Computed values

formula & symmetry & case & expt. & method & remark & Tr(κ$_L$)/3 (r2SCAN, T = 300 K) [W/(m K)] & minimum over directions of the lattice thermal conductivity κ$_l$ at 300 K from r2SCAN Boltzmann transport [W/(m K)] & highest-to-lowest directional ratio of lattice thermal conductivity κ$_l$ at 300 K obtained by solving the BTE with r2SCAN force constants \\
\hline
rutile MnF2 & P42/mnm & temperature: 300 & thermal conductivity 7.7 W/(m K) (single crystal, along a, 300 K) & Boltzmann equation in r²SCAN & without scattering by spins & 6.77 & 5.94 & 1.42 \\